GeSi9 (space group R3m), V_Si^0 defect (site 7 of 9), cell size N_atoms = 40 / GGA-PBE / calculated gap between filled and empty levels 0.000 eV
Hg3Zn5S8 (space group P3m1), Tl_Hg defect (site 3 of 3), site fraction 1/9 / GGA-PBE (remark: doubtful: the moment doesn't fit the electron count, so bands are partly filled on this k-mesh) / calculated gap between filled and empty levels 0.000 eV / calculated widest gap near the Fermi level 0.207 eV
ZrSnSe4, two-dimensional crystal / GGA-PBEsol / calculated gap between filled and empty levels 0.000 eV
Ge (space group P-3m1) / GGA-PBE / calculated gap between filled and empty levels 0.000 eV
GaIn3N4 (space group P-43m) / GGA-PBEsol / calculated gap between filled and empty levels 0.000 eV
Y6Sc6In3Si2N13 (space group Cm), pair in the close arrangement / HSEsol / calculated gap between filled and empty levels 0.471 eV
Ge3Si (space group Pmm2), -3% in-plane biaxial strain, (100)-oriented (pseudocubic {110}) / GFN1-xTB (tight binding) / calculated gap between filled and empty levels 0.000 eV
InGaPSb (space group Pmm2), V_Ga^0 defect, cell size N_atoms = 32 / revPBE+D3(BJ) / calculated gap between filled and empty levels 0.000 eV
Tl2Ga2Se3Te (space group P3m1), Hg_Tl defect (next to 3 Se and 1 Tl), site fraction 1/8 / HSE (remark: doubtful: the step to a band edge, which was taken from another method's bands, may not hold here) / calculated gap between filled and empty levels 0.000 eV
Cd4S3Se (space group P3m1), P substituting for Se, 25% P / HSE / calculated gap between filled and empty levels 0.000 eV
In3Ga2AlP6 (space group P3m1), Si substituting for Ga (site 1 of 2), 1 in 6 / r²SCAN / calculated gap between filled and empty levels 0.000 eV
SnSiO4 (space group P21), N substituting for O (site 7 of 8), 1 in 16 / HSE06@PBE / calculated gap between filled and empty levels 2.870 eV / net spin moment of the cell 1 μB / largest spin moment on one atom 0.288 μB
Hf2ZrSSe5 (space group P3m1), Sc_Hf defect (site 1 of 2), site fraction 1/14 / PBE+D3(BJ) / calculated gap between filled and empty levels 0.000 eV
B4SbP3 (space group P-43m), neutral B vacancy, 32-atom cell / HSE / calculated gap between filled and empty levels 0.000 eV
TaNbO5 (space group Cm), V_O^0 defect (site 2 of 4), cell size N_atoms = 28 / r²SCAN (remark: doubtful) / calculated gap between filled and empty levels 1.085 eV
Al2NP (space group R3m), Ge_P defect, with 25% germanium / HSE / calculated gap between filled and empty levels 0.000 eV
antifluorite Mg2Ge (space group Fm-3m), Zn_Mg defect, site fraction 1/16 / HSEsol / calculated gap between filled and empty levels 0.060 eV
NaCl-type SnSe, Cu_i^0 defect, cell size N_atoms = 32 / GGA-PBEsol / calculated gap between filled and empty levels 0.000 eV
BaSeTe (space group Cc), Cl_Te defect, with 12.5% chlorine / SCAN / calculated gap between filled and empty levels 0.000 eV
TaNbP2 (space group Cm), Ti substituting for Ta (site 2 of 2), 16.7% Ti / GGA-PBEsol / calculated gap between filled and empty levels 0.000 eV
chalcopyrite ZnGeAs2, Ag_Zn defect, doped with 12.5% silver and biaxially strained by +3% in the (001) plane / PBEsol+D3 / calculated gap between filled and empty levels 0.000 eV
SnSi3 (space group P3m1), neutral Si-on-Sn antisite, 36-atom cell / LDA / calculated gap between filled and empty levels 0.068 eV
zincblende GaP, V_P^0 defect, cell size N_atoms = 32 / r²SCAN / calculated gap between filled and empty levels 0.000 eV
MoPO5 (space group P4/n), neutral P-on-Mo antisite, 28-atom cell / HSE / calculated gap between filled and empty levels 2.579 eV / net spin moment of the cell 3 μB / largest spin moment on one atom 0.924 μB